Formula, Symmetry, Theory, Energy separation to the next conduction band at the CBM [eV], Smallest energy separation to the next band among states near the valence band maximum [eV], Hole effective mass in the lightest direction [mₑ], Largest principal effective mass of holes [mₑ], Depth of the highest opposite-spin valence state below the valence band maximum [eV], Energy separation between the highest and second-highest valence bands at the VBM k-point [eV]
Dy2Hf2O7 pyrochlore, -, r2SCAN+rVV10, 2.03, 0.00, 1.35, 1.35, 0.00, 0.00
ZnBe2S3, "Cmc21, no. 36", r²SCAN, 1.18, 0.00, 0.85, 1.49, 0.00, 0.00
InVI3, "P63/mmc, no. 194", r2SCAN+rVV10, 0.00, 0.00, 2.75, 6.43, 0.00, 0.00
Na2BeSiSe4, "C2, no. 5", r²SCAN, 0.38, 0.40, 0.42, 1.12, 0.00, 0.45